DFT results

According to TASK, a neutral platinum vacancy (V_{Pt}) in cubic Fe3Pt (space group Pm-3n, No. 223) (32-atom cell) has a DOS within ~0.4 eV of EF of 0.586 states/eV per atom, a spin polarization near the Fermi level of -56.95 %, a total spin magnetic moment of the cell of 76.06 μ_B and a maximum site-projected spin moment of 3.138 μ_B.
At the LDA level, the neutral selenium self-interstitial (Se_{i}) in monoclinic ordered Sn0.5Ge0.5Se (space group Cm, No. 8) (48-atom cell) shows a calculated E_LUMO − E_HOMO of 0.000 eV.
At the r²SCAN+rVV10 level, a (100) slab of tetragonal Ta2Co2Al (space group P4/mbm, No. 127) (13.6 Å film) shows a workfunction of 4.26 eV.
At the PBEsol level, a (100) slab of tetragonal BaAg2BSe4 (space group I-42m, No. 121) (13.6 Å film) shows a DOS within ~0.2 eV of EF of 0.385 states/eV per atom.
At the PET-OMAD-S (machine-learned potential) level, rhombohedral ordered AlAs0.4Sb0.6 (space group R3m, No. 160) shows a lowest zone-centre optic mode frequency (negative when imaginary) of 37.71 cm^-1.
At the TM level, trigonal Nb2VS6 (space group P-31m, No. 162) shows a net spin moment of 0.19 μ_B/atom.
According to r²SCAN-L, a scandium substitutional on titanium (Sc_{Ti}) in tetragonal Ti2NbSi2 (space group P4/mbm, No. 127) (1 in 12) (remark: doubtful: it includes the strain energy of another functional's geometry) has an energy of substitution of 0.40 eV.
According to r2SCAN, an iridium substitutional on rhodium (Ir_{Rh}) in rhombohedral LiRhF6 (space group R-3, No. 148) (1 in 4) has a unit-cell parameter a of 4.915 angstrom, a cell length c of 13.49 angstrom, an average distance from the dopant site to its 6 nearest neighbors of 1.883 angstrom and a relative change in mean atomic volume of 1.008 %.
At the r2SCAN level, monoclinic Mg2NbN3 (space group C2/c, No. 15) shows a bulk modulus K of 158 GPa.
At the MEAM (force field) level, a (110) slab of L10 CoNi (space group P4/mmm, No. 123) (6.9 Å film) shows an E_surf of 1.96 J/m2.
According to PBEsol, a (100) slab of orthorhombic Ru3Ir (space group Imm2, No. 44) (4.1 Å film) has an E_surf of 3.63 J/m2.
According to HSE06, CuGe3As4 (space group Pmn21) has a DOS within ~0.4 eV of EF of 0.305 states/eV per atom.
According to HISS, a chromium substitutional on nickel (Cr_{Ni}) in spinel Ni2GeO4 (1 in 8) (remark: doubtful) has a calculated max. energy gap near EF of 1.504 eV.
At the PBEsol level, rhombohedral ScTlSe2 (space group R-3m, No. 166) shows a hole effective mass mh* harmonically averaged over directions of 0.212 m_0.
According to r2SCAN, Zr3Ni4Si2 (space group P31m) has a unit-cell parameter a of 6.327 angstrom and a cell length c of 3.824 angstrom.
At the EV93 level, rhombohedral Hf3VN4 (space group R-3m, No. 166) shows a DOS within ~0.4 eV of EF of 0.433 states/eV per atom.